Q: What does r2SCAN+rVV10 give for Cs$_4$PuS$_4$ (space group #121)?
A: The spacing between the uppermost valence band and the next one of like spin is 0.00 eV.

Task: estimate the DFT (r2SCAN) result for Rh5IrPd2 (space group I4/mmm).
Answer: N_4d(E$_F$) of Rh in states/(eV·Rh atom) 1.23, N_5d(E$_F$) of Ir in states/(eV·Ir atom) 1.25 and N_4d(E$_F$) of Pd in states/(eV·Pd atom) 1.19